Simulation summary

With PBE, we obtain for the tetragonal Ni2MnFe (1 1 0) surface in P4/mmm, #123 (5.6 Å film) (remark: doubtful) a net spin moment of 1.99 Bohr magnetons per atom.

With PBE, we obtain for ZrSi2N4 in Pm a maximum zone-centre phonon frequency ω_max of the modelled cell of 993.6 cm-1.